Simulation summary

r2SCAN predicts that an O atom (bonded to 1 Ga and 2 Zn; 3.01 Å from the defect) at interstitial H (charge -1; as a hydroxyl; nearest metals Ga at 2.3 Å, Zn at 2.5 Å, Zn at 2.8 Å, Zn at 2.9 Å and Zn at 3.0 Å) in gallium zinc oxide (amorphous, 1 Ga per 1 Zn) (remark: not checked against measurements; a learned potential made the glass; metals trap two of the electrons, and in HSE06 such forms are almost never as stable as charge +1; includes a lasting rearrangement of the glass; without the cell's charged background, about 0.2 eV higher per unit of positive charge; with the core hole its sign may differ) has an initial-state O 1s binding-energy shift (relative to its element's mean in the defect-free film) of -0.59 eV and an initial-state O 1s binding-energy shift (relative to the same atom without the defect) of 0.01 eV.
r²SCAN+rVV10 predicts that MoCl5 adsorbed on a full inhibitor layer of HCOOH (bound by HCOOH → CHO2* + ½ H2; 5.6 per nm²) on clean (100) surface of TiN (1.78 nm² periodic slab model) (remark: the adsorbed precursor is ionized, so this holds only at about one per cell) has a shortest distance from the molecule's Cl to an inhibitor's H of 2.48 Å, a height of the precursor's Mo above the undisturbed layer's top heavy atom of 3.3 Å and a net Bader charge of the adsorbed molecule of -0.75 e.